Simulation summary

Crystal	Space group	System	Method	Remark	Result
clean amorphous InGaZnO$_4$	-	N atom (bonded to 2 C and Ti; one of 2 alike) of intact adsorbed Ti(NMe2)4, at a coverage of 0.86/nm²	r²SCAN on r²SCAN+rVV10 geometries	one small patch, and a learned potential made the glass; at best metastable, as a reacted form is lower	Bader charge of N (ground state) -1.24 e; Bader charge of N (with the core hole, counting its charge) -1.18 e; adsorbate's gain of Bader electrons with the core hole (which overstates the charge transfer) 0.20; range of the initial-state N 1s shifts over the like atoms (highest less lowest) 0.33 eV
tetragonal (P42/nmc) ZrO2 with Al on 6.25% of the cation sites and compensating vacancies on 1.56% of the O sites	-	clamped to the polar phase's (111) plane at -1% biaxial strain, in its own lowest orientation, one quasi-random Zr30Al2O63 cell	r²SCAN+rVV10	this method missed its lab check; functionals disagree widely	mean static permittivity (at fixed strain) 47.1; static permittivity normal to the film (at fixed strain, with its fourfold axis at about 55° to the film's normal) 59.3; lowest principal static permittivity (at fixed strain) 19.2; middle principal static permittivity (at fixed strain) 44.4; highest principal static permittivity (at fixed strain) 77.7
PBr$_2$⁺ formation from gas-phase PHBr$_2$ (e⁻ + PHBr$_2$ → PBr$_2$⁺ + H + 2e⁻)	-	-	PBE0-D3(BJ)//ωB97X-D3(BJ)	not checked against measurements	thermochemical threshold energy at 0 K 11.39 eV
indium antimonide (InSb)	F$\bar{4}$3m, cubic	[110] tensile deformation with full transverse and shear relaxation	RPBE	not checked against measurements	engineering tensile strain at the peak stress 25 %
gas-phase dissociation Ta(NEt)I3 → Ta(NEt)I2 + I	-	-	B2GP-PLYP-D3(BJ)//ωB97X-D3(BJ)	not checked against measurements	bond dissociation energy at 0 K 3.76 eV
(001)-(2×1) surface of Ge$_{0.875}$Sn$_{0.125}$ strained to germanium (−1.9%), hydrogen-terminated away from the reaction site	-	reaction Ge2H6(g) → GeH3* + GeH3* (dissociative adsorption) at the two atoms of one dimer (bare Ge and bare Ge), periodic surface cell, 2.56 nm²	rev-vdW-DF2//r²SCAN+rVV10	r2SCAN+rVV10 missed its lab check on barriers; one random arrangement of the alloy	activation barrier (from the adsorbed state) 0.59 eV; transition-state energy (relative to the separated reactants) 0.13 eV; reverse barrier 1.74 eV; overall barrier (largest rise from any state to a later one) 0.59 eV
otherwise adsorbate-free Si(001)-2×1 at −1.5% in-plane strain	-	reaction GeH3* → GeH2* + H* (decomposition of an adsorbed fragment; the group's H moves to a surface Si atom that is three or more bonds from its site, and its Ge atom bonds to a surface Si atom that is bonded to its site) at the two atoms of one dimer (Si-GeH3 and Si-H), periodic surface cell, 2.29 nm²	RPBE//r²SCAN+rVV10	not checked against measurements; a bare dimer is flat rather than buckled in some state	reaction energy (to the product, at the best site found) -0.32 eV
protonolysis reaction SiHCl$_3$(g) + N$_2$H$_4$(g) → SiCl$_3$NHNH$_2$(g) + H$_2$(g)	-	-	ωB97M-V//ωB97X-D3(BJ)	-	Eckart tunneling factor at the highest transition state (100 °C) 6.9; Eckart tunneling factor at the highest transition state (200 °C) 2.8; Eckart tunneling factor at the highest transition state (300 °C) 1.9; Eckart tunneling factor at the highest transition state (400 °C) 1.6
Ir(211) with adsorbed CFO	-	-	rev-vdW-DF2	this method missed its lab check	formation energy (against H2O(g), CH4(g), HF(g) and H2(g)) 0.94 eV
the aqueous cleavage of the Ge-Ge bond of Ge(GeH3)(OH)2-GeH3 (a cluster model of germanium) by H3PO4	-	3 further explicit waters, etchant at 1 mol/L, associative path	ωB97M-V/SMD//B3LYP-D4	this method missed its lab check	electronic energy of the product complex relative to the separated reactants -65.2 kJ/mol
bare Mo(110) versus bare amorphous Al2O3	-	initial uptake of MoCl5 after the inhibitor (dimethylamino)trimethylsilane (100 Pa; a full layer wherever it stays), under 10 Pa of precursor	transition-state theory on r²SCAN+rVV10 (no better than guessing on published processes)	this method missed its lab check on sticking probabilities; first steps on ideal surfaces, not a film's selectivity; one patch of a glass that a learned potential made; the limits are for a further step that takes 1 s or no time; this approach missed its lab check on selectivity; uptake on Mo(110) may be too high	lower limit of log10 of the uptake rate on Mo(110) over that on bare Al2O3 (250 °C) 0.0; lower limit of log10 of the uptake rate on Mo(110) over that on bare Al2O3 (400 °C) 0.0; upper limit of log10 of the uptake rate on Mo(110) over that on bare Al2O3 (250 °C) 3.7; upper limit of log10 of the uptake rate on Mo(110) over that on bare Al2O3 (400 °C) 6.9
the hcp Ru(0001) / W-terminated W5Si3-type W5Si3(110) junction	-	listed from the bottom up, matched at 16:3 surface cells, strained by up to 0.9%, each crystal's close-packed rows turned from the last one's by 9°	PBEsol+SOC + Landauer transport	the same calculation in r2SCAN missed its lab check on sharp joins of pure metals; an idealized interface; a lower structure may exist	specific resistance 2.30 fΩ m²; mean electron reflection probability (incident from the lower Ru) 83.8 %; mean electron reflection probability (incident from the upper W5Si3) 39.8 %; Landauer conductance per area 0.2681 ×10¹⁵ S/m²